Simulation summary

With DLPNO-CCSD(T)/CBS//B3LYP-D4 plus ωB97M-V/SMD solvation, we obtain for the aqueous reaction Si(NH2)4 + H2SO4 → NH3 + Si(NH2)3(OS(O)2(OH)) (undissociated molecules at 1 mol/L in pure water, no explicit solvent) (remark: checked against only a few measurements) a Gibbs free energy change for the reaction at 25 °C of -128.8 kJ/mol.
Calculations on a Zn atom (bonded to 4 O; 3.55 Å from the defect) at an O vacancy holding one H (charge -1; as H on metal; the missing O was bonded to 1 In, 2 Ga and 1 Zn; nearest metals Ga at 1.3 Å, In at 1.7 Å, Zn at 2.7 Å, Ga at 3.1 Å and Zn at 3.3 Å) in amorphous indium gallium zinc oxide with an atomic ratio of In:Ga:Zn = 2:1:3 with r2SCAN (remark: such values missed their lab check; a learned potential made the glass; metals trap two of the electrons, and in HSE06 such forms are almost never as stable as charge +1; the sign means little, as η is near 1) yield a QCC C_Q for Zn-67 of 12.5 MHz and an asymmetry parameter η of the electric field gradient tensor of 0.91.
Calculations on an isolated Rh adatom on Rh(111) with 0.25 ML of Bi substituted into the surface layer with transition-state theory on RPBE with PBEsol's prefactor (remark: not checked against measurements; the added element's arrangement is assumed; the prefactor is assumed, and may be tenfold off) yield a rate constant kex(25 °C) per path for exchange with a surface atom of 170 s⁻¹, a rate constant kex(100 °C) per path for exchange with a surface atom of 15000 s⁻¹, a rate constant kex(250 °C) per path for exchange with a surface atom of 2.6e+06 s⁻¹ and a rate constant kex(400 °C) per path for exchange with a surface atom of 4.4e+07 s⁻¹.
Calculations on an O_i center in intermetallic TiAl (P4/mmm) (p(O2) = 1 bar, compound formation neglected) with r2SCAN+rVV10 on rescaled r2SCAN geometries (remark: not checked against measurements; run without spin, though r2SCAN would give the crystal moments; beyond the dilute limit, so only a formal value) yield a log₁₀ solubility of O (O/host atomic ratio) at 100 °C of 46.0, a log₁₀ solubility of O (O/host atomic ratio) at 400 °C of 23.4 and a log₁₀ solubility of O (O/host atomic ratio) at 800 °C of 13.0.
With ωB97M-V//r2SCAN+rVV10, we obtain for the reaction N-H* + HfCl4 → N-HfCl3* + HCl at a full inhibitor layer of butylamine (bound by BuNH2 → C4H11N*; 1.7 per nm²), less one molecule per cell, on amorphous Si3N4 with surface densities of 4.3 NH2 and 4.3 NH per nm² (A = 1.16 nm² per cell) (remark: not checked against measurements; its edge-sharing tetrahedra may be unusually reactive; one patch of a glass that a learned potential made; the slab has a lower form) a reaction energy to the fully separated products, referenced to the separated reactants of -1.19 eV.
Calculations on a B_i center in monoclinic HfO2 (spin-polarized, total moment 1 μB at charge state -2 and 0 μB at charge state -3, not the lowest-energy structure but a metastable one at charge state -3) with DD-r2SCAN (remark: one charge is never the lowest (negative U); the host also self-traps holes; such values missed their lab check) yield a 0 K emission peak width (FWHM) for capture of a VBM hole by the -3 charge state of 0.49 eV.
Calculations on Ge substituting for Ta in amorphous TaN (mean of the per-site values) with RPBE on r2SCAN geometries (remark: not checked against measurements; a learned potential made the glass; the glass settled further at some sites) yield an energy of substitution with Ge and Ta chemical potentials taken from the bulk elements of 2.58 eV.
With r2SCAN, we obtain for an O atom (neighbours In at 2.16 Å (which has 4 O), In at 2.17 Å (5 O), In at 2.23 Å (6 O), In at 2.23 Å (6 O); 3.74 Å from the defect) at an O vacancy (charge +1; the missing O was bonded to 4 In; nearest metals In at 2.0 Å, In at 2.3 Å, In at 2.4 Å, In at 2.6 Å and In at 3.7 Å) in amorphous indium gallium zinc oxide with an atomic ratio of In:Ga:Zn = 5:1:3 (remark: not checked against measurements; a learned potential made the glass; it may ionize in a larger cell; this form is never the stable one in HSE06) a ¹⁷O Fermi contact term of -33.8 MHz, a smallest-magnitude principal value of the ¹⁷O hyperfine tensor of -25.4 MHz, an intermediate-magnitude principal value of the ¹⁷O hyperfine tensor of -25.7 MHz and a ¹⁷O hyperfine principal value (largest in magnitude) of -50.3 MHz.
With rev-vdW-DF2//r2SCAN+rVV10, we obtain for the reaction GaCl3(g) → GaCl2* + Cl* (dissociative adsorption) at the two atoms of one dimer (bare Si and bare Si) on otherwise Cl-covered Si(001)-2×1 (2.36 nm² cell) (remark: r2SCAN+rVV10 missed its lab check on barriers; the saddle may be that of another motion) an activation energy from the adsorbed state of 0.43 eV, an apparent activation energy (TS relative to the separated reactants) of -0.58 eV and a ΔE‡_rev of 1.65 eV.
With r2SCAN + a Boltzmann-Landauer line model, we obtain for a MnP-type NiSi polycrystalline interconnect with a 2 nm dielectric liner (aspect ratio of 2, T = 295 K, totally diffuse walls, grain length matching line width) (remark: not checked against measurements; some of the line model's inputs missed their lab checks; the grain boundaries' resistance may not be converged; the grain boundaries' resistance may depend on the cell) a unit-length resistance of the line at a trench width of 10 nm of 5430 Ω/μm, a unit-length resistance of the line at a trench width of 15 nm of 1180 Ω/μm, a unit-length resistance of the line at a trench width of 20 nm of 459 Ω/μm and a unit-length resistance of the line at a trench width of 50 nm of 34.6 Ω/μm.
With r2SCAN, we obtain for Ge at the Σ17 (530)[001] symmetric tilt grain boundary in bcc Mo (most stable interstitial site, one solute atom per 0.87 nm²) (remark: this method missed its lab check) an E_seg vs. substitutional solute in bulk Mo (E_seg < 0: segregation favored) of 0.00 eV.
With ωB97M-V//ωB97X-D3(BJ), we obtain for the gas-phase dissociative ionization e⁻ + AlHI2 → AlHI⁺ + I + 2 e⁻ (remark: not checked against measurements) a thermodynamic threshold energy at 0 K of 10.50 eV.